Simulation summary

crystal; symmetry; theory; formation enthalpy [eV/atom]
InCrBr2F; P4/mmm; r2SCAN+U+rVV10; -1.4
barium lanthanum telluride (BaLaTe4); C2/m; r2SCAN+rVV10; -1.5
La14InSn intermetallic; P4/mmm; r²SCAN; -0.2
Ti6Nb2Al intermetallic; C2/m; r²SCAN; -0.1
lead zirconium oxide (PbZr2O2); I4/mmm; r²SCAN; -2.3
Y2RuAl intermetallic; P4/mmm; r²SCAN; -0.4
Y11Ni4In9 intermetallic; Cmmm; r²SCAN; -0.6
cesium thallium indium chloride (CsTl2InCl4); P2/m; r2SCAN+rVV10; -1.4
Sn3Sb2Se6; P-3; r2SCAN+rVV10; -0.3
strontium cadmium indium bromide (SrCdInBr5); C2/c; r2SCAN+rVV10; -1.4
iron hafnium fluoride (Fe2HfF8); I-42m; r2SCAN+U; -3.2
Bi3MnSe6; P21/m; r2SCAN+rVV10; -0.5
SrAuZn2Ga; Imm2; r²SCAN; -0.4
ScZr3Ni8 intermetallic; R3m; r²SCAN; -0.4
tantalum copper nitride (Ta3Cu3N); Fd-3m; r²SCAN; -0.4
FeIr intermetallic; Pm-3m; r²SCAN; -0.2